At the r²SCAN level, TaZnAl2 (I-4m2) shows a density ρ of 8.059 g cm⁻³, a ⟨dNN⟩ of 2.662 Å, a lattice parameter a of 3.765 Å, a unit cell dimension c of 8.730 Å and a mean distance d_avg of the 12 nearest atoms from the Ta site of 2.809 Å. According to HSE, Sn3TeSeI2 (Cm) has a density ρ of 5.103 g cm⁻³, a ⟨dNN⟩ of 2.970 Å, a lattice parameter a of 14.59 Å, a unit cell dimension b of 4.444 Å, a unit cell dimension c of 8.315 Å and a β (conventional cell) of 99.71 degrees. At the GGA-PBEsol level, CaMg3PAsI2 (Pm) shows a density ρ of 3.870 g cm⁻³, a ⟨dNN⟩ of 2.756 Å, a lattice parameter a of 7.073 Å, a unit cell dimension b of 4.103 Å, a unit cell dimension c of 7.366 Å and a β (conventional cell) of 108.4 degrees. At the HSE level, ordered Cd0.5Zn0.5S (Pmn2_1) shows a density ρ of 4.454 g cm⁻³, a ⟨dNN⟩ of 2.394 Å, a lattice parameter a of 3.978 Å, a unit cell dimension b of 8.032 Å, a unit cell dimension c of 5.646 Å and a mean distance d_avg of the 4 nearest atoms from the Cd site of 2.533 Å. According to r²SCAN, TaMoW3 (I4mm) has a density ρ of 16.97 g cm⁻³, a ⟨dNN⟩ of 2.742 Å, a lattice parameter a of 3.184 Å, a unit cell dimension c of 15.99 Å and a mean distance d_avg of the 8 nearest atoms from the Mo site of 2.745 Å. At the r2SCAN+rVV10 level, ordered MoS1.5Se0.5 (Pm) shows a density ρ of 5.316 g cm⁻³, a ⟨dNN⟩ of 2.427 Å, a lattice parameter a of 5.807 Å, a unit cell dimension b of 3.210 Å, a unit cell dimension c of 6.150 Å and a β (conventional cell) of 90.53 degrees. At the r²SCAN level, In2Al3P3As2 (R3m) shows a density ρ of 3.912 g cm⁻³, a ⟨dNN⟩ of 2.432 Å, a lattice parameter a of 4.045 Å, a unit cell dimension c of 49.72 Å and a mean distance d_avg of the 4 nearest atoms from the Al site of 2.435 Å. According to r²SCAN, Al2SiO (I-42d) has a density ρ of 2.629 g cm⁻³, a ⟨dNN⟩ of 2.072 Å, a lattice parameter a of 4.880 Å, a unit cell dimension c of 10.40 Å and a mean distance d_avg of the 4 nearest atoms from the O site of 1.958 Å. According to r²SCAN, ordered Zn0.2Cd0.2Hg0.6S0.2Te0.8 (Cm) has a density ρ of 6.880 g cm⁻³, a ⟨dNN⟩ of 2.652 Å, a lattice parameter a of 23.27 Å, a unit cell dimension b of 4.488 Å, a unit cell dimension c of 6.346 Å and a β (conventional cell) of 105.7 degrees. According to r²SCAN, In2H2O2SeS (Pm) has a density ρ of 4.709 g cm⁻³, a ⟨dNN⟩ of 1.630 Å, a lattice parameter a of 6.033 Å, a unit cell dimension b of 3.735 Å, a unit cell dimension c of 6.262 Å and a β (conventional cell) of 110.5 degrees. At the r²SCAN level, MgHgTh2N4 (Pmm2) shows a density ρ of 9.473 g cm⁻³, a ⟨dNN⟩ of 2.288 Å, a lattice parameter a of 3.769 Å, a unit cell dimension b of 4.390 Å, a unit cell dimension c of 7.891 Å and a mean distance d_avg of the 4 nearest atoms from the Hg site of 2.395 Å. At the r²SCAN level, MoIn (P2_1/m) shows a density ρ of 9.415 g cm⁻³, a ⟨dNN⟩ of 2.701 Å, a lattice parameter a of 2.996 Å, a unit cell dimension b of 4.331 Å, a unit cell dimension c of 5.864 Å and a β (conventional cell) of 102.2 degrees. At the r²SCAN level, ordered ScTaSn0.75Ge0.25 (I4mm) shows a density ρ of 8.845 g cm⁻³, a ⟨dNN⟩ of 2.865 Å, a lattice parameter a of 5.728 Å, a unit cell dimension c of 15.25 Å and a mean distance d_avg of the 12 nearest atoms from the Ta site of 3.019 Å. At the r²SCAN level, La2Ni8PtSi (Immm) shows a density ρ of 9.292 g cm⁻³, a ⟨dNN⟩ of 2.479 Å, a lattice parameter a of 5.048 Å, a unit cell dimension b of 8.057 Å, a unit cell dimension c of 8.529 Å and a mean distance d_avg of the 8 nearest atoms from the Pt site of 2.546 Å. According to r²SCAN, Ba2PoTe (P4/mmm) has a density ρ of 5.586 g cm⁻³, a ⟨dNN⟩ of 3.568 Å, a mean separation ⟨d⟩ between polonium and its 6 closest neighbors of 3.568 Å and a mean separation ⟨d⟩ between tellurium and its 6 closest neighbors of 3.568 Å. At the r²SCAN level, C15 NbCo2 (Fd-3m) (+1% biaxial strain in the (001) plane) shows a density ρ of 9.315 g cm⁻³, a ⟨dNN⟩ of 2.491 Å, a shortest Nb nearest-neighbour distance of 2.752 Å, a maximum first-shell Nb–neighbour separation r_max of 2.901 Å and a strain perpendicular to the (001) plane of -0.889 %. At the r²SCAN level, CuSiP2 (I-42d) shows a density ρ of 3.597 g cm⁻³, a ⟨dNN⟩ of 2.256 Å, a lattice parameter a of 5.259 Å, a unit cell dimension c of 10.26 Å and a mean distance d_avg of the 4 nearest atoms from the Si site of 2.262 Å. According to GGA-PBEsol, CsCuF5 (Immm) has a density ρ of 4.260 g cm⁻³, a lattice parameter a of 3.937 Å, a unit cell dimension b of 6.783 Å and a unit cell dimension c of 8.510 Å. According to r²SCAN, Nb2Ga (I4/mmm) has a density ρ of 8.257 g cm⁻³, a ⟨dNN⟩ of 2.821 Å, a lattice parameter a of 3.438 Å, a unit cell dimension c of 8.694 Å and a mean distance d_avg of the 10 nearest atoms from the Ga site of 2.840 Å. At the r²SCAN level, ordered Ga0.5Al0.5Sb (Pmm2) shows a density ρ of 4.845 g cm⁻³, a ⟨dNN⟩ of 2.661 Å, a lattice parameter a of 4.357 Å, a unit cell dimension b of 13.07 Å, a unit cell dimension c of 6.143 Å and a mean distance d_avg of the 4 nearest atoms from the Sb site of 2.665 Å. According to HSE, Cs3SO4H (P-43m) has a density ρ of 3.770 g cm⁻³, a ⟨dNN⟩ of 2.162 Å, a lattice parameter a of 6.022 Å and a mean distance d_avg of the 6 nearest atoms from the H site of 3.011 Å. At the r²SCAN level, zinc-blende GaSb (F-43m) (-1% biaxial strain in the (001) plane) shows a density ρ of 5.582 g cm⁻³, a ⟨dNN⟩ of 2.645 Å, a shortest Ga nearest-neighbour distance of 2.645 Å, a maximum first-shell Ga–neighbour separation r_max of 2.645 Å and a strain perpendicular to the (001) plane of 0.847 %. Measurements on unstrained GaSb (F-43m) find a density of 5.6 g/cm³. At the GGA-PBEsol level, NaIO3 (Pmn2_1) shows a density ρ of 3.845 g cm⁻³, a ⟨dNN⟩ of 1.945 Å, a lattice parameter a of 5.652 Å, a unit cell dimension b of 4.255 Å, a unit cell dimension c of 7.108 Å and a mean distance d_avg of the 12 nearest atoms from the Na site of 3.043 Å. In the lab, NaIO3 (orthorhombic, Pnma) shows a density of 4.277 g/cm³. At the HSE level, MgSnO3 (Cmcm) shows a density ρ of 5.883 g cm⁻³, a ⟨dNN⟩ of 2.053 Å, a lattice parameter a of 2.993 Å, a unit cell dimension b of 9.769 Å, a unit cell dimension c of 7.376 Å and a mean distance d_avg of the 6 nearest atoms from the Sn site of 2.064 Å. According to HSE, MgTlInZnF6 (F-43m) has a density ρ of 6.161 g cm⁻³, a ⟨dNN⟩ of 2.223 Å, a lattice parameter a of 8.261 Å, a mean separation ⟨d⟩ between thallium and its 12 closest neighbors of 2.921 Å and a mean separation ⟨d⟩ between indium and its 12 closest neighbors of 2.921 Å. According to r²SCAN, HfSn3S7Se (R3m) has a density ρ of 4.808 g cm⁻³, a ⟨dNN⟩ of 2.583 Å, a lattice parameter a of 7.461 Å, a unit cell dimension c of 18.01 Å and a mean distance d_avg of the 6 nearest atoms from the Hf site of 2.571 Å. According to r²SCAN, K3HF2 (Immm) has a density ρ of 2.190 g cm⁻³, a ⟨dNN⟩ of 2.666 Å, a lattice parameter a of 3.824 Å, a unit cell dimension b of 5.398 Å, a unit cell dimension c of 11.48 Å and a mean distance d_avg of the 6 nearest atoms from the K site of 2.704 Å. According to r²SCAN, Ga2AlB2N5 (R3m) has a density ρ of 4.763 g cm⁻³, a ⟨dNN⟩ of 1.709 Å, a lattice parameter a of 2.940 Å, a unit cell dimension c of 36.06 Å and a first-shell ⟨d⟩ at the N site of 1.793 Å. According to r2SCAN+D3(BJ), Bi3AsS6 (R3m) has a density ρ of 6.043 g cm⁻³, a ⟨dNN⟩ of 2.707 Å, a lattice parameter a of 3.911 Å, a unit cell dimension c of 55.65 Å and a first-shell ⟨d⟩ at the S site of 2.787 Å. According to r²SCAN, ordered BaMg0.5Zn0.5Ge (P-4m2) has a density ρ of 5.137 g cm⁻³, a ⟨dNN⟩ of 2.980 Å, a mean separation ⟨d⟩ between magnesium and its 4 closest neighbors of 2.772 Å and a mean separation ⟨d⟩ between zinc and its 4 closest neighbors of 2.772 Å. According to r²SCAN, Ga2SiSe (I-42d) has a density ρ of 4.421 g cm⁻³, a ⟨dNN⟩ of 2.428 Å, a lattice parameter a of 5.679 Å, a unit cell dimension c of 11.48 Å and a mean distance d_avg of the 4 nearest atoms from the Se site of 2.558 Å. At the HSE level, PbZrO3 (Imma) shows a density ρ of 8.181 g cm⁻³, a ⟨dNN⟩ of 2.199 Å, a lattice parameter a of 5.845 Å, a unit cell dimension b of 8.181 Å, a unit cell dimension c of 5.881 Å and a mean distance d_avg of the 5 nearest atoms from the Pb site of 2.611 Å. When PbZrO3 (Pbam) is measured, the density is 8.3 g/cm³.